{"formula": "α-cristobalite SiO2(101) with 4.9 single silanols per nm²", "case": "band of the Hf-O stretch of OH bonded to Hf (mixed with the Hf-O stretch of O bonded to Hf and Si; the lower in wavenumber of 2 such; one mode per cell) at the reacting site after the step Hf-O-H* + SiH(NMe2)3 → Hf-O-SiH(NMe2)2* + HNMe2 (earlier: HfCl4 binds at O-H and loses Cl as HCl, then H2O replaces the grafted group's Cl with OH, releasing HCl (three times)), 1.6 nm² cell", "xc": "PBEsol", "remark": "not checked against measurements; the product may have lower forms; less sure, as it couples to atoms that were held; rough, from few k-points", "IR band intensity per simulation cell (sum over both field directions parallel to the surface) [km/mol]": 370}